DFT results

Compound & Space group & System & Method & Remark & Result \\
\hline
reaction Rh(acac)(CO)2* + O* → Rh(CO)2* + CH3C(O)2CHC(CH3)O* on Rh(111) precovered with 7.6 O per nm² & - & 1.57 nm² cell, acac: acetylacetonate & rev-vdW-DF2 & the layer rearranges into a higher form than its reference, and a lower one may exist; the search may have missed a lower arrangement of the layer; the barrier may be too low, as DFT didn't follow the whole path; DFT didn't follow the whole path & TS Rh···O distance (bond cleavage) 2.32 Å; C-O bond length in the transition state (forming bond) 1.40 Å; transition-state imaginary-mode wavenumber with immobile slab atoms, sign dropped 134 1/cm; q$_{Bader}$(ads) at the TS -0.67 e; ZPE(TS) − ZPE(reactant state) -0.05 eV \\
TiAlN2 & I41/amd & H trapped at a vacancy of Ti, H next to 1 N, one Al atom moved from its own site to a site of Ti, including the vacancy's formation, H taken from H2 gas, removed Ti referred to the pure element & r²SCAN+rVV10 on rescaled r²SCAN geometries & not checked against measurements & solution energy without ZPE correction 2.76 eV; energy of solution corrected for zero-point vibrations using r2SCAN frequencies 2.93 eV \\
conversion of adsorbed TiF$_4$ and adsorbed AlH$_2$ into adsorbed AlH$_2$F and adsorbed TiF$_3$ on Al-terminated Al$_3$Ti(110) & - & - & harmonic transition-state theory on RPBE//rev-vdW-DF2 & the saddle has no imaginary mode on a rigid slab & log10 k$_{fwd}$ (s⁻¹ per site, unit coverages) at 200 °C 7.1; log10 k$_{fwd}$ (s⁻¹ per site, unit coverages) at 300 °C 8.1; log10 k$_{fwd}$ (s⁻¹ per site, unit coverages) at 400 °C 8.8; lg(k$_{rev}$/s⁻¹) at 300 °C, site-normalised, unit coverages 10.9 \\
interstitial H at the coincidence interface of B20 CoSi(001) with TiN(001) & - & 1 solute per 0.77 nm², 4:9 surface unit cell match, twist angle 0°, TiN strain -2.4% and -2.4% & RPBE & not checked against measurements; an idealized interface, with no sites tried inside the TiN; the interface was relaxed in a higher electronic state & energy of the solute at its most stable segregation site minus that at an interstitial site in bulk CoSi -0.66 eV \\
bare Ru(0001) surface & - & reaction [C4H9S]* + SiH3(NiPr2) → NiPr2* + [C4H9S]SiH3 (SiH3(NiPr2) = (diisopropylamino)silane) at a full inhibitor layer of butanethiol (bound by BuSH → C4H9S* + ½ H2; 5.7 per nm²), less one molecule per cell,, slab cell with a surface area of 1.57 nm² & rev-vdW-DF2//r²SCAN+rVV10 & not checked against measurements; from a constrained structure, not a true saddle & transition-state energy relative to the separated reactants 3.31 eV; ΔE‡ (from the adsorbed state) 3.83 eV \\
α-cristobalite SiO$_2$(101) with 4.9 single Si-OH groups per nm² & - & reaction O-SiMe3* + ZrCp(NMe2)3 → O-Zr(C5H5)(NMe2)2* + SiMe3(NMe2) (inhibitor's displacement; following O-H* + SiMe3(NMe2) → O-SiMe3* + HNMe2; the grafted Si is bonded to one O of the surface), lateral cell area of 1.63 nm² & RPBE//r²SCAN+rVV10 & not checked against measurements & E$_{ads}$ before reaction (negative = bound) 0.52 eV; reaction energy ΔE, separated reactants → separated products -0.13 eV; energy change from the separated reactants to the separated products, at the energetically preferred site found -0.21 eV; ΔE$_{rxn}$ from the separated reactants to the adsorbed products, prior to desorption 2.63 eV \\
amorphous In-Ga-Zn oxide (In:Ga:Zn = 1:1:4) & - & O atom (bonded to 1 In and 3 Zn; 2.86 Å from the defect) at interstitial H (charge -1; as H on metal; nearest metals Zn at 1.7 Å, Zn at 1.8 Å, Zn at 2.2 Å, Zn at 2.7 Å and Zn at 2.9 Å) & r2SCAN meta-GGA & such values missed their lab check; a learned potential made the glass; usually not the lowest form at this charge & ¹⁷O quadrupole coupling C_Q (eQV_zz/h) -3.36 MHz; electric-field-gradient (EFG) asymmetry η 0.38 \\
IrAl$_3$ & #194 & off-center Cl on the Al site, Al sublattice, 4f sites & RPBE + defect scattering theory & not checked against measurements; the lattice has imaginary phonons in one or more functionals; a host atom left its site as it relaxed; may depend on the cell's size & orientationally averaged specific residual resistivity (dilute limit) 75.1 μΩ cm per at.% \\
4H-carborundum & #186 & W$_{\mathrm{i}}$ defect, spin magnetic moments of 0 and 1 μB in charge states +4 and +3, respectively & HISS + one-dimensional multiphonon theory with HSE06 coupling & an unsure charge correction; the repulsion is overstated; such values missed their lab check badly, and real capture can be far faster & direct multiphonon hole capture cross-section at 300 K, charge state +3 6.5e-23 cm² \\
InGaZnO4 & P2/m & Hf on In's site next to a vacancy of O, with its cations ordered, on the In site with 6 O neighbours at a mean 2.19 Å and the O site with 3 In + 1 Zn neighbours at a mean 2.12 Å, net spin 1 μB at charge +2 and 0 μB at charge +1, in a metastable form at charge +2 & HISS & one charge is never the lowest (negative U); the pair isn't bound at some charges; such values missed their lab check & ΔE$_{rel}$ at q = +2, initial geometry q = +1 1.43 eV; ΔE$_{rel}$ at q = +1, initial geometry q = +2 1.14 eV \\
gas-phase reaction C6H6 → cyclo[CCCHCHCHCH] + H2 & - & - & r²SCAN-D4//PBE0-D3(BJ) & not checked against measurements & molar enthalpy of reaction at 298 K 393.0 kJ/mol \\
beta-trisilicon tetranitride & #176 & S$_{\mathrm{N}}$ defect, defect charge +1, point group C3h & HSE06 at r²SCAN's lattice & - & ⟨d(S–Si)⟩ over 3 Si neighbors of the defect S 2.097 Å \\